First-principles data

Cs2 F6 Li1 Tl1 (Fm-3m) was studied in r2SCAN, where its calculated band gap equals 4.20 eV.